Computed values

In on Ta's site in amorphous Ta2N, mean over sites
functional: PBEsol on r2SCAN geometries
remark: not checked against measurements; a learned potential made the glass; only 1 site gave a value; sites were chosen for an easy hop of the host's atom
dopant–vacancy pair binding energy, adjacent Ta vacancy, positive if attractive: 0.92 eV

Ag substituted at the Ta position in non-crystalline Ta2N, mean value over the sites sampled
functional: RPBE on r2SCAN geometries
remark: not checked against measurements; a learned potential made the glass; only 1 site gave a value; sites were chosen for an easy hop of the host's atom
dopant–vacancy pair binding energy, adjacent Ta vacancy, positive if attractive: 0.51 eV